When the reaction O-H* + Si2Cl6 → O-Si(SiCl3)Cl2* + HCl at a full inhibitor layer of (dimethylamino)trimethylsilane (bound by SiMe3(NMe2) + H* → SiC3H9* + C2H7N; 2.8 per nm²), less one molecule per cell, on amorphous SiO2 surface bearing 4.1 OH groups per nm² (1.45 nm² periodic slab, gas held at 10 Pa) is calculated with transition-state theory on r2SCAN+rVV10 (remark: not checked against measurements; one patch of a glass that a learned potential made; the slab has a lower form; with estimated vibrations), the log10 of the net rate per site in s⁻¹, ignoring competing reactions (250 °C) is -8.2, the log10 of the net rate per site in s⁻¹, ignoring competing reactions (400 °C) is -6.7 and the log10 of the net rate per site in s⁻¹, ignoring competing reactions (550 °C) is -5.7.

We ran transition-state theory on HSE06-D3(BJ)//r2SCAN+rVV10 on the reaction Si-H* + aniline → Si-NHPh* + H2 on β-Si3N4(0001) with 6.0 Si-H and 6.0 NH per nm² (1.50 nm² cell, gas at 10 Pa) (remark: r2SCAN+rVV10 missed its lab check on sticking probabilities) and found that its log10 of the net rate per site in s⁻¹, ignoring competing reactions (150 °C) is -19.5, its log10 of the net rate per site in s⁻¹, ignoring competing reactions (250 °C) is -15.9, its log10 of the net rate per site in s⁻¹, ignoring competing reactions (350 °C) is -13.4 and its log10 of the net rate per site in s⁻¹, ignoring competing reactions (450 °C) is -11.6.